Computed values

According to optB88-vdW//rev-vdW-DF2, WBr5(ads) on Si-terminated t-WSi2(112) (Cl precoverage = 6.4 nm⁻²) (slab area 1.24 × 10⁻¹⁴ cm² per cell) (remark: the same calculation in rev-vdW-DF2 missed its lab check on clean surfaces; the surface itself rearranges; the layer rearranges into a higher form than its reference, and a lower one may exist; the layer has a lower arrangement that the search missed; may include a further rebuilding of the surface) has an adsorption energy (negative if bound) of -0.86 eV.
According to r2SCAN with half a core hole, an O atom (neighbours Zn at 1.94 Å (which has 4 O), Zn at 1.98 Å (5 O), In at 2.11 Å (5 O), In at 2.21 Å (6 O)) in amorphous In-Zn-O with In:Zn = 1:1 (defect-free, melt-quenched sample 6, broadened by 1 eV, energy scale aligned to the experimental peak of ZnO) (remark: not checked against measurements; a learned potential made the glass) has a peak cross-section of the O K-edge absorption (1st of 3 peaks) of 1.15 Mb, a peak cross-section of the O K-edge absorption (2nd of 3 peaks) of 1.07 Mb and a peak cross-section of the O K-edge absorption (3rd of 3 peaks) of 0.50 Mb.
At the r2SCAN with HSE06 band edges + a polaron self-interaction correction level, a substitutional Ca impurity at the Mg site in ordered Mg0.5Zn0.5O (Pmc21, orthorhombic) (alloy with an ordered atomic arrangement) (remark: may be too deep; the host's gap may be too narrow) shows a transition level above valence band (+1/0) of 0.30 eV and a transition level below conduction band (+1/0) of 3.57 eV.
At the DFT (r2SCAN) level, one impact of a neutral 5 eV Cl atom on WS2 monolayer (normal incidence, impact parameter 0.49 Å to a topmost S and 1.42 Å to W at 1.6 Å below the top, T = 0 K, at maximum force on the projectile) (remark: not checked against measurements; one trajectory, not a mean) shows a potential energy (relative to the slab at rest and the projectile far away) of 2.41 eV.
At the transition-state theory on r2SCAN+rVV10 level, the reaction O-H* + AlMe3 → O-AlMe2* + CH4 (first ligand exchange) on (10-10) surface of AlN with one OH group on each outermost aluminum atom and one hydrogen atom on each outermost nitrogen atom (simulation box cross-sectional area: 0.93 nm2) (remark: this method missed its lab check on barriers) shows a log10 of the rate constant of crossing the barrier in s⁻¹ (from the adsorbed state, 100 °C) of 4.8, a log10 of the rate constant of crossing the barrier in s⁻¹ (from the adsorbed state, 200 °C) of 6.5, a log10 of the rate constant of crossing the barrier in s⁻¹ (from the adsorbed state, 300 °C) of 7.6 and a log10 of the rate constant of crossing the barrier in s⁻¹ (from the adsorbed state, 400 °C) of 8.4.
According to hybrid DFT (HSE06), hydrogen interstitial (H_i) in amorphous In-Ti oxide with In:Ti = 5:1 (average over sites, Fermi energy at the conduction band bottom, with respect to ½H2) (remark: a learned potential made the glass; not checked against measurements; single trapped electrons weren't searched, and may be lower in hybrids; some of its traps are shallow in r2SCAN, and may ionise in a larger cell) has a formation energy (charge -1) of 0.42 eV.
At the RPBE//rev-vdW-DF2 level, SiHCl3* dissociation to SiHCl2* + Cl* on the (111) face of Si-terminated CoSi2 carrying 6.3 CH2CHCH2 per nm² (slab area 1.12 × 10⁻¹⁴ cm² per cell) (remark: not checked against measurements; the surface itself rearranges; the layer rearranges into a higher form than its reference, and a lower one may exist; an adsorbed state may be short-lived; the search may have missed a lower arrangement of the layer) shows a reaction energy (each species adsorbed separately) of 1.56 eV.
At the HSE06 ΔSCF on r2SCAN+rVV10 geometries level, a surface Hf atom (bonded to 6 O, and to O of the adsorbate; 1.6 Å below the adsorbate-free surface's top heavy atom) beside the adsorbed product of the step O-H* + O-Ga(OH)2* → (O)2Ga(OH)* + H2O (earlier: GaMe3 binds at O-H and loses Me as CH4, then H2O replaces the grafted group's Me with OH, releasing CH4 (twice)) on hydroxylated monoclinic HfO2(-111), with 2.3 terminal OH and 2.3 bridging OH per nm² (coverage 0.76 per nm²) (remark: its lab check passed, but had no case like this; the product may have lower forms; less sure for a transition metal in a compound) shows a core-level Hf 4f7/2 binding-energy shift (relative to the substrate's own line) of 0.31 eV.
According to BEEF-vdW on rescaled rev-vdW-DF2 geometries, inward diffusion of H at the Si-terminated TaSi2(10-12) surface (the most weakly bound atom of an adsorbed layer of 9.8 H atoms/nm² (10 per cell), with the others left on the surface, from its most stable site up to 2.15 Å deep to that 2.15 to 4.3 Å deep) (remark: not checked against measurements; metastable, as a structure with another adatom moved lies lower; the saddle leads to a state with another adatom moved; not the effective barrier, as the route passes a lower minimum that would trap the atom) has an energy of the saddle point relative to the starting site (without zero-point energy) of 0.47 eV.
According to r2SCAN+rVV10 with HSE06 band edges + a hydrogenic model with r2SCAN's band mass, a Si interstitial defect in B1 PbS (growth conditions chosen to minimise the dopant's formation energy, Si chemical potential 0 eV referenced to the element) (remark: a lower state may be missing; not checked against measurements) has a formation energy with Fermi level at valence band top (charge +1) of 1.62 eV and a formation energy with Fermi level at valence band top (charge 0) of 2.42 eV.
At the hybrid DFT (HSE06) level, a substitutional Pb impurity at the Zr site in monoclinic ZrO2 (charge +1, spin 1/2, about C1 symmetry, nucleus: O with 3 Zr at 2.06 to 2.14 Å, 4.94 Å from the atom with the most spin) shows a net p spin on the atom (in its PAW sphere) of 0.019 electrons.
According to harmonic transition-state theory on RPBE//rev-vdW-DF2, the reaction Pt(cod)* → Pt* + cod* on Pt(111) (cod: 1,5-cyclooctadiene) (remark: a much lower path may exist; DFT didn't follow the whole path) has a log10 of the forward rate constant in s⁻¹ (200 °C) of -19.1, a log10 of the forward rate constant in s⁻¹ (300 °C) of -13.7, a log10 of the forward rate constant in s⁻¹ (400 °C) of -10.0 and a log10 of the backward rate constant in s⁻¹ (300 °C, per site at unit coverages) of 3.5.
At the DFT (r2SCAN) level, a Ga atom (bonded to 3 O and 1 H; to 4 O without the defect; 1.60 Å from the defect) at an O vacancy holding one H (charge +1; as H on metal; the missing O was bonded to 3 Ga; nearest metals Ga at 1.6 Å, Ga at 2.2 Å, Ga at 2.7 Å, Zn at 3.2 Å and Ga at 3.5 Å) in amorphous Ga-Zn oxide (Ga:Zn = 2:1) (remark: such values missed their lab check; a learned potential made the glass) shows a quadrupole coupling C_Q of ⁷¹Ga of 20.6 MHz and a field-gradient asymmetry η of 0.58.
At the HSE06 (partly with r2SCAN force constants) + T-matrix and Boltzmann transport level, a substitutional C impurity at the O site in ZnO (charge state +4, off-site C (interstitial–vacancy-like), free-carrier scattering neglected, directionally averaged) (remark: the same calculation in r2SCAN missed its lab check on dopants that give free carriers; the defect's scattering is probably a little low; from a small supercell, whose images affect the defect strongly; rough, as an atom is too loosely held to be harmonic; the force constants are rough) shows a threshold defect concentration (lowering the lattice thermal conductivity at 300 K by 10%) of 1.8e+18 cm⁻³ and a threshold defect concentration (lowering the lattice thermal conductivity at 300 K by 50%) of 3.1e+19 cm⁻³.
According to DFT (r2SCAN), the complex formed by a substitutional Al atom and a C self-interstitial in C (Fd-3m, cubic) (most stable configuration of each charge state) has a lowest principal value of the elastic dipole (positive if it expands the crystal) (charge -2, Fermi level at the valence band top) of 33.7 eV, a middle principal value of the elastic dipole (positive if it expands the crystal) (charge -2, Fermi level at the valence band top) of 46.0 eV and a highest principal value of the elastic dipole (positive if it expands the crystal) (charge -2, Fermi level at the valence band top) of 97.3 eV.
According to DD-PBE0 on HSE06 geometries, a substitutional Mn atom in Ge (q = -1, S = 2, approximately Cs symmetry, experimental lattice) has a net spin on all the Ge atoms of -0.14 electrons and a net spin on all the Mn atoms of 4.13 electrons.
According to transition-state theory on r2SCAN+rVV10 with RPBE's prefactor, a single Nb adatom at an A step (with a square microfacet) of Co(0001) (remark: this method missed its lab check on barriers) has a rate per path of hopping along the step's foot (25 °C) of 7.3e+08 s⁻¹, a rate per path of hopping along the step's foot (100 °C) of 3.8e+09 s⁻¹, a rate per path of hopping along the step's foot (250 °C) of 2.5e+10 s⁻¹ and a rate per path of hopping along the step's foot (400 °C) of 7.2e+10 s⁻¹.
According to HISS, N_O in amorphous Ga-Zn oxide (Ga:Zn = 1:5) (4-fold O site, pre-defect Zn–O distances 1.93/1.95/1.95/2.02 Å) (remark: a learned potential made the glass; not checked against measurements, and a related check on crystals missed; one site in one model) has a reaction energy of filling the O vacancy (negative if favourable) (from ½N2, charge +2 when empty and -1 when filled, Fermi level at the conduction band minimum) of -3.31 eV.
At the r2SCAN+rVV10 level, the etch step (*Si)Ge(OH)3 + H2O(g) + H2O(g) → *SiH + Ge(OH)4(g) + H2O(g) (H2O breaking the last Ge-Si back bond, with a second H2O as the proton's relay; once the site has reacted with 2 H2O) on (2×1) Si0.5Ge0.5(100) with one hydrogen atom chemisorbed on each atom of the surface dimers (reacting Ge initially has nearest neighbors O at 1.78, 1.79 and 1.80 Å and Si at 2.40 Å and loses its bond to the one at 2.40 Å, 1.22 nm² cell) (remark: this method missed its lab check on barriers; may include the relief of strain in an etched pit; one random arrangement of the alloy; the relay never takes the proton) shows a reverse barrier (from the adsorbed products) of 1.95 eV.
At the DFT (r2SCAN) level, In at the Σ13 (510) symmetric tilt grain boundary about [001] in fcc Cu (area per solute atom of 0.98 nm²) (remark: only its sign was checked against measurements) shows a Rice-Wang change in the work of separation per solute atom (negative if embrittling) (solute at its most stable site on either fracture surface) of -0.14 eV and a change in the work of separation per area (solute at its most stable site on either fracture surface) of -0.02 J/m².
At the rev-vdW-DF2//r2SCAN+rVV10 level, the reaction SiMe3* → SiMe2* + Me* (further dissociation; following SiMe3(NMe2) → SiMe3* + NMe2*; the grafted Si is bonded to one Rh of the surface) on bare Rh(111) facet (slab model with a 0.99 nm² lateral cell) (remark: not checked against measurements; its electronic state is in doubt; r2SCAN+rVV10's magnetism here may be an artefact) shows a reaction energy of -0.11 eV and a reaction energy (to the product, at the best site found) of -0.21 eV.
At the optB86b-vdW on r2SCAN geometries level, a substitutional Os impurity at the Ru site in RuAl (Pm-3m, cubic) (Δμi ≤ 0 and vacancy E_f ≥ 0 as the only bounds on the rich limits, no limits from other compounds) (remark: not checked against measurements) shows a solution energy (Ru-rich, Os from bulk Os) of 0.53 eV and a solution energy (Al-rich, Os from bulk Os) of -0.73 eV.
According to r2SCAN-D4//ωB97X-D3(BJ), the gas-phase dissociative electron attachment e⁻ + P(NEtMe)2(OH) → P(NEtMe)2 + OH⁻ (remark: not checked against measurements) has a thermochemical threshold energy at 0 K of 2.33 eV.
At the BEEF-vdW on rev-vdW-DF2 geometries level, an ordered monolayer of the silanetriol C10H7F17O3Si (O-H* + R-Si(OH)3 → O-Si(OH)2R* + H2O, R = 1H,1H,2H,2H-perfluorodecyl) on hydroxylated rutile SnO2(110), with 4.7 terminal OH and 4.7 bridging OH per nm² (3.11 molecules/nm², 2 per cell) (remark: not checked against measurements; sensitive to the slab's thickness; the silanes aren't cross-linked) shows a reaction energy per molecule (from the uncoated surface and the gas, negative if favourable) of -1.07 eV.
According to r2SCAN with a full core hole, an O atom (neighbours In at 2.11 Å (which has 5 O), In at 2.14 Å (6 O), In at 2.14 Å (6 O), In at 2.27 Å (5 O)) in amorphous In-Zn-O with In:Zn = 1:2 (defect-free, melt-quenched sample 2, broadened by 1 eV, energy scale aligned to the experimental peak of ZnO) (remark: such values missed their lab check; a learned potential made the glass) has an onset of the O K-edge absorption (where the cross-section reaches 0.25 Mb) of 531.84 eV, a centroid of the O K-edge absorption (over 528 to 548 eV) of 538.61 eV, a peak energy of the O K-edge absorption (1st of 2 peaks) of 533.5 eV and a peak energy of the O K-edge absorption (2nd of 2 peaks) of 541.0 eV.
At the r2SCAN + Kubo-Greenwood on PBEsol geometries level, randomly placed Ag atoms on Ni sites in NiSi (Pnma) (12.0 per 100 lattice sites, or 24% of the Ni sites, atoms at rest, averaged over directions) shows a residual resistivity of 21.8 μΩ cm and a residual resistivity per defect concentration of 1.8 μΩ cm per % of sites.
According to ωB97M-V with measured sublimation enthalpies and rev-vdW-DF2's formation energy of the solid, the reaction Ni(tmeda)Cl2(g) + 3 SiH4(g) → NiSi2(s) + tmeda(g) + SiCl2(g) + 6 H2(g) (tmeda: tetramethylethylenediamine) (remark: this method missed its lab check) has a reaction enthalpy at 298 K of -0.34 eV.
According to r2SCAN+rVV10, TiO2 (anatase, 16 f.u.) with Ti partially replaced by 1 Bi and 1 Ta (lowest-energy configuration found, zero stress, space group P1, axes of the ideal anatase cell with a ≤ b) (remark: not checked against measurements) has a lattice constant a of 3.783 Å, a lattice constant b of 3.812 Å, a lattice constant c of 9.893 Å, a volume per formula unit of 35.67 Å³ and a largest deviation of a cell angle from 90° of 0.3 degrees.
According to DFT (r2SCAN), the complex formed by a vacant C site and a H interstitial defect in 4H-SiC (at the k site of C, total magnetic moment 1 μ_B for q = 0 and 0 μ_B for q = -1) (remark: such values missed their lab check) has a relaxation energy (charge 0, from the geometry of charge -1) of 0.48 eV, a Huang Rhys factor (charge 0, from the geometry of charge -1) of 11, an effective phonon energy (charge 0, along the 0/-1 configuration coordinate) of 40 meV, a relaxation energy (charge -1, from the geometry of charge 0) of 0.39 eV, a Huang Rhys factor (charge -1, from the geometry of charge 0) of 8.6 and an effective phonon energy (charge -1, along the 0/-1 configuration coordinate) of 39 meV.
According to hybrid DFT (HSE06), a Co interstitial defect in Si2CN4 (Aea2, orthorhombic) (remark: a lower state may be missing; the carriers may be the host's own; a charge may not be stable; this method missed its lab check) has a lowest stable charge of -3 e.
According to RPBE//rev-vdW-DF2, Ir(CH2CHCH2)(CO)3(ads) on CO-precovered Ir(211) with a CO areal density of 7.7 × 10^14 cm⁻² (slab area 1.82 × 10⁻¹⁴ cm² per cell) (remark: the same calculation in rev-vdW-DF2 missed its lab check on clean surfaces; an adsorbed state may be short-lived; it may split as it lands) has an adsorption energy (negative if bound) of 1.08 eV and a change in adsorption energy from the clean surface (positive if weaker) of 2.80 eV.
At the r2SCAN+rVV10 level, the short-circuited IrO2(100)/Pca2_1-Hf0.5Zr0.5O2(001)/IrO2(100) heterostructure with each electrode terminated by its O plane (10 cation planes thick, ordered alloy, rutile IrO2 strained to fit the film, abrupt single-domain model, polarization counted from cubic fluorite, at the interface that the polarization points away from) (remark: not checked against measurements; the film became distorted at an interface; the film reconstructed here) shows an areal density of contacts from the film's O to the electrode's Ir of 7.6 per nm², a shortest length of contacts from the film's O to the electrode's Ir of 1.86 Å, a mean length of contacts from the film's O to the electrode's Ir of 1.95 Å, an areal density of contacts from the film's Zr to the electrode's O of 5.0 per nm², a shortest length of contacts from the film's Zr to the electrode's O of 2.14 Å and a mean length of contacts from the film's Zr to the electrode's O of 2.37 Å.